Computed values

At the r2SCAN+rVV10 level, melt-quenched amorphous Se47Te39Ge14 (remark: a learned potential made the glass) shows a harmonic specific heat at 500 K of 0.253 kJ/(kg K) and a harmonic specific heat at 600 K of 0.254 kJ/(kg K).
At the r2SCAN+rVV10 level, melt-quenched amorphous Nb2O5–TiO2–HfO2–ZrO2 (42.9 mol% Nb2O5, 27.1 mol% TiO2, 18.6 mol% HfO2, 11.4 mol% ZrO2) (remark: a learned potential made the glass) shows a harmonic specific heat at 100 K of 0.183 kJ/(kg K), a harmonic specific heat at 150 K of 0.282 kJ/(kg K), a harmonic specific heat at 200 K of 0.359 kJ/(kg K), a harmonic specific heat at 250 K of 0.416 kJ/(kg K), a harmonic specific heat at 300 K of 0.459 kJ/(kg K) and a harmonic specific heat at 400 K of 0.515 kJ/(kg K).